Calculated properties

DD-r²SCANH with spin-orbit coupling predicts that hafnium carbodiimide in P21/c, #14 has a minimum direct energy gap less the fundamental gap with the dielectric-dependent hybrid DD-r²SCANH of 0.16 eV.
r²SCAN predicts that Mg4Pt3H4 in I4/mmm, #139 has a calculated band-gap energy of 0.00 eV.